DFT results

V2Sn2S7Se (space group P3m1) (-1% uniaxial strain along [11-20]) was studied in PBE+D3(BJ), where its net magnetization equals 0.17 Bohr magnetons per atom.
AuMnC2O6 (space group R-3) (at 5 GPa) was studied in PW91, where its net magnetization equals 0.40 Bohr magnetons per atom.